compound; space group; theory; interband part of Im ε(ω) at a photon energy of 0.5 eV; interband part of Im ε(ω) at a photon energy of 0.75 eV; interband part of Im ε(ω) at a photon energy of 1 eV; interband part of Im ε(ω) at a photon energy of 1.25 eV; interband part of Im ε(ω) at a photon energy of 1.5 eV; interband part of Im ε(ω) at a photon energy of 2 eV
monoclinic In5Ga6; C2/m, monoclinic; r²SCAN; 240; 157; 105; 69; 46; 24
monoclinic In5Te6; C2/m, monoclinic; r2SCAN+rVV10; 30; 15; 10; 6.9; 7.0; 8.8